La2VAsO8 (space group #119) by WC (remark: doubtful: it includes the strain energy of another functional's geometry) -> excess enthalpy over a mechanical mixture of I41/amd LaVO4 and I41/amd LaAsO4 -0.541 meV atom⁻¹